Ba2InSbSe5 (Cmc21) by r²SCAN+rVV10 → m_e*[100] 0.16 mₑ, electron effective mass m_e* along the c direction 0.28 mₑ, conduction-band effective mass along b 0.52 mₑ
Mg2ScUO6 (R3) by r²SCAN+U → saturation magnetization 0.098 T
BiOF (Pnma) by r2SCAN → second-order elastic constant C44 24.9 GPa, second-order elastic constant C55 21.7 GPa, second-order elastic constant C66 33.1 GPa
Pb2GeBr6 (P-31m) by r²SCAN+rVV10 shifted to the HSE06 gap → refractive index perpendicular to the c axis at 589 nm 2.42, refractive index for 589 nm light polarised parallel to the c-axis 2.32
MoMnRhSi (F-43m) by r2SCAN → saturation magnetization 0.45 T, P(E_F) 76 %
Sr3Si8P14 (P21/c) by r2SCAN → calculated energy band gap 1.17 eV
KAuSe2 (P4/mbm) by r²SCAN+rVV10 → m_e* (∥ ab) 3.4 mₑ, electron effective mass m_e* along the c direction 0.27 mₑ
La2Cu3Ag (Fmmm) by r2SCAN → atomic volume 21.8 A^3/atom
Tl2ZnSiTe4 (I-42m) by r²SCAN+rVV10 → Si–Te nearest-neighbor distance 2.54 Å, Zn–Te nearest-neighbor distance 2.68 Å, shortest Tl–Tl bond length 3.39 Å
ScZnInSn (Pmmm) by r2SCAN → zz component of the Sc electric-field-gradient tensor in its principal axis system 0.21 ×10²¹ V/m², asymmetry parameter η of the Sc EFG tensor 0.10, unsigned quadrupole coupling constant (QCC) of Sc 1.14 MHz, max. NQR freq. (Sc) 0.243 MHz, zz component of the Zn electric-field-gradient tensor in its principal axis system 2.46 ×10²¹ V/m², asymmetry parameter η of the Zn EFG tensor 0.72
ScZrNiSi2 (C2/m) by r2SCAN → optical dielectric constant (real part, 633 nm) 6.3, imaginary dielectric function ε_2(633 nm) 19
MnCoNiIn (F-43m) by r²SCAN with spin–orbit coupling → Mn orbital moment for magnetization along the a axis 0.012 μ_B, Co orbital moment for magnetization along the a axis 0.046 μ_B, Ni orbital moment for magnetization along the a axis 0.022 μ_B
ZrPt9Zn2 (P4/mmm) by r2SCAN → ⟨q_Bader⟩(Zr) 1.95 e, ⟨q_Bader⟩(Pt) -0.39 e, ⟨q_Bader⟩(Zn) 0.78 e
LiZr3Ir4 (I4/mmm) by r2SCAN → density of electronic states at ε_F 0.34 per eV per atom
C15H16ClNO2S (P-1) by r²SCAN+rVV10 shifted to the HSE06 gap → long-wavelength refractive index 1.79, electronic contribution to the dielectric constant 3.20, refractive index n (λ = 589 nm) 1.83, zero-frequency electronic birefringence Δn(0) 0.293, birefringence (λ = 589 nm) 0.331, reciprocal dispersive power 24
Na4MgGe2S6 (C2) by r2SCAN → r²SCAN energy gap without spin-orbit interaction 3.02 eV